Calculated properties

When AsBaLi in P6̄m2 is calculated with r²SCAN+rVV10 (remark: the crystal is unstable), the energy to give off solid As is 3.44 eV per As atom.